Ag2Cu2Pd (Amm2) by EAM (force field) -> Hill shear modulus 35.35 GPa, Hill Young's modulus EH 97.07 GPa, Γ-point frequency of the computational cell's topmost phonon branch 208.7 1/cm, E_mix (ref. Ag2Cu3 and Ag2Pd3, both I4/mmm) -1.112 meV/atom, ν (Hill average) 0.373, longitudinal acoustic velocity (polycrystalline average) 4.154 km/s
zincblende magnesium selenide, cadmium-on-magnesium substitution (CdMg), site fraction 1/27 by r2SCAN+rVV10 -> calculated largest eigenvalue gap in the neighborhood of the Fermi level 3.163 eV, calculated ε(lowest unoccupied) − ε(highest occupied) 3.163 eV [experiment: undoped MgSe (zinc blende, F-43m): band gap = 4.05 eV (300 K)]
Fe3MnNi4 (P2/m), neutral missing nickel atom (VNi) (next to 4 Fe, 4 Mn and 4 Ni), 32-atom supercell, referenced to the pure elements by DFT (r2SCAN) -> ΔEf 1.79 eV
MoAl5 (No. 167), Bi-for-Al substitution (next to 10 Al and 2 Mo), Bi doping level: 2.5% by OFR2 -> electronic density of states near the Fermi level (within about 0.4 eV) 0.312 states/eV per atom
BiMg8(0 0 1) (I4/mmm), thickness t = 8.9 Å by DFT (r2SCAN) (remark: doubtful) -> electronic density of states near the Fermi level (within about 0.2 eV) 0.505 states/eV per atom
ordered LaCd0.5Zn0.5SbO (P-4m2) by hybrid DFT (HSE06) -> calculated electronic band gap 1.01 eV
Co6Fe5Mn (C2/m) by DFT-PBEsol -> electronic density of states near the Fermi level (within about 0.4 eV) 0.738 states/eV per atom, spin polarisation near the Fermi level -46.18 %, maximum site-projected spin moment 2.994 μB
mercuric selenide, neutral missing mercury atom (VHg) in a sheet, Hg-rich limit, 32-atom supercell by DFT-PBEsol -> ΔEf 1.22 eV
In3Ir2Ti3(10-10) (P-62m), thickness t = 6.3 Å by BEEF-vdW (remark: doubtful: it includes the strain energy of another functional's geometry) -> specific surface energy 1.75 J/m^2
ordered Cs0.5K0.5C(0 1 0) (Pnma), thickness t = 11.7 Å by hybrid DFT (HSE06) -> calculated electronic band gap 3.38 eV
CuNi2Ti5 (I4/mmm) by DFT-PBEsol (remark: doubtful: the cell and its end members may not have kept one structure) -> E_mix (ref. Ti5Ni3 and Ti5Cu3, both Im-3m) 6.395 meV/atom
TaMoS3Te (Pm), neutral S vacancy (site 6 of 6), 24-atom cell by r2SCAN+D3(BJ) -> electronic density of states near the Fermi level (within about 0.4 eV) 0.314 states/eV per atom
SSbTi2 (R3m), neutral missing antimony atom (VSb), 52-atom supercell, referenced to the pure elements by hybrid DFT (HSE06) (remark: doubtful: it includes the strain energy of another functional's geometry) -> ΔEf 2.16 eV
InO4W(0 0 1) (P21/c), thickness t = 10.6 Å by DFT-PBEsol -> specific surface energy 0.52 J/m^2
barium silicofluoride(1 1 0) (Fm-3m), thickness t = 12.1 Å by r2SCAN-L (remark: doubtful: it includes the strain energy of another functional's geometry) -> specific surface energy 0.52 J/m^2
α-PbO2-type stannic oxide, phosphorus-on-tin substitution (PSn), site fraction 1/8 by r2SCAN+D3(BJ)-ATM -> substitution energy E_sub 2.20 eV